HISS predicts that the (100) surface of MoMn2B4 (Immm) (6.0 Å film) has a magnetic moment of 0.89 Bohr magnetons per atom.
PET-OMat-S (machine-learned potential) gives CaCu4SbAs (Cmmm) a K0 of 83 GPa.
HISS+SOC predicts that a (110)-oriented surface of NbTa₄W (#123) (6.9 Å thick film) (remark: doubtful: it includes the strain energy of another functional's geometry) has a γ_surf of 2.91 J/m2.
optB88-vdW predicts that a neutral vacant strontium site in Sb₃SrZn₃ (#148) (28 atoms/cell) has a density of states within about 0.4 eV of the Fermi energy of 0.467 states/eV per atom.
PET-OMat-S (machine-learned potential) predicts that a neutral Ga vacancy (14-fold site) in MnCo5Ga6 (Immm) (24-atom cell, from the pure elements) has an E_f of 1.60 eV.
DFT-PBEsol predicts that a (11-20)-oriented surface of Fe₅Ge (#164) (6.0 Å thick film) has a calculated bandgap energy of 0.00 eV.
DFT-PBEsol predicts that a neutral Pu vacancy in PuTe2 (P4/nmm) (24-atom cell) has a density of states within about 0.4 eV of the Fermi energy of 2.075 states/eV per atom, a spin polarization around the Fermi energy of 87.30 %, a total magnetic moment per cell of 34.1 Bohr magnetons and a maximum atom-resolved spin moment of 4.932 Bohr magnetons.
DFT (r2SCAN) gives a (100)-oriented surface of As₂CsNaPt (#63) (13.6 Å thick film) a VBM depth below vacuum of 2.63 eV.
MGGAC predicts that the neutral hydrogen interstitial in CdPb₂Se₂Te (#164) (24 atoms/cell) has a calculated largest energy gap near the Fermi level of 0.632 eV and a calculated HOMO-LUMO gap of 0.000 eV.
DFT (LDA) gives cadmium at the gallium position (2-fold site) in CoGa₅ (#140) (1-in-20 replacement) (remark: doubtful: it includes the strain energy of another functional's geometry) a substitutional energy of 0.94 eV.
hybrid DFT (HSE06) predicts that Ag₂MgS₂SiTe₂ (#5) (remark: doubtful: it includes the strain energy of another functional's geometry) has a MgAg₂SiTe₄–MgAg₂SiS₄ mixing energy (I-42m endmembers as reference) of 22.39 meV/atom.
DFT-PBEsol predicts that the neutral hydrogen interstitial in InKO₈W₂ (#164) (36 atoms/cell) has a total magnetic moment per cell of 1 Bohr magnetons.
hybrid DFT (HSE06) gives arsenic at the phosphorus position (site 3 of 3) in Al₃Ga₄P₇ (#146) (1-in-21 replacement) a calculated largest energy gap near the Fermi level of 2.270 eV and a calculated HOMO-LUMO gap of 2.270 eV.
DFT (LDA) gives Hf₂MoO₁₀W (#6) a HfWO₅–HfMoO₅ mixing energy (Pm endmembers as reference) of 0.328 meV/atom.
r²SCAN+D3(BJ)+SOC predicts that a neutral Ca-on-In antisite (6-fold site) in CaPd6In6 (C2/m) (26-atom cell) has a density of states within about 0.4 eV of the Fermi energy of 0.446 states/eV per atom.
HSE06+D3(BJ) gives F₅KN₂O₂S (#11) a calculated largest energy gap near the Fermi level of 5.650 eV and a calculated HOMO-LUMO gap of 5.650 eV.
DFT (r2SCAN) predicts that a neutral vacant tungsten site (8-fold site) in MnV₄W₃ (#123) (32 atoms/cell) has a density of states within about 0.4 eV of the Fermi energy of 0.755 states/eV per atom.
DFT (r2SCAN) predicts that Fe₂SnU₂ (#127) (remark: doubtful: the average over energy may be far from the value at the Fermi level itself, and can even change the other way) has a density of states within about 0.4 eV of the Fermi energy of 1.191 states/eV per atom.
MS1 predicts that CaIPSr (#160) (remark: doubtful: it includes the strain energy of another functional's geometry) has an E_f of -1.56 eV/atom.
DFT (LDA) gives a (101)-oriented surface of Ga₂Sc₂Zr (#127) (12.3 Å thick film) (remark: doubtful: it includes the strain energy of another functional's geometry) a γ_surf of 1.61 J/m2.
DFT-PBEsol gives a (100) film of BaAg2GaGe (about 9 Å thick (on the ordered crystal's own axes), with Au for the outermost Ag) (remark: doubtful) a density of states within about 0.2 eV of the Fermi energy of 0.548 states/eV per atom.
r²SCAN+D3(BJ)+SOC gives iodine at the sulfur position in Ag₂CuS₄Sb (#121) (1-in-16 replacement) a density of states within about 0.4 eV of the Fermi energy of 0.305 states/eV per atom.
DFT (r2SCAN) gives Sn substituting for Nb (site 5 of 5) in TaNb5Co7 (R3m) (20% Sn) a spin polarization around the Fermi energy of -23.54 % and a maximum atom-resolved spin moment of 1.830 Bohr magnetons.
r²SCAN+SOC gives a neutral indium self-interstitial in In₃PSb₂ (#164) (24 atoms/cell) a density of states within about 0.4 eV of the Fermi energy of 0.392 states/eV per atom.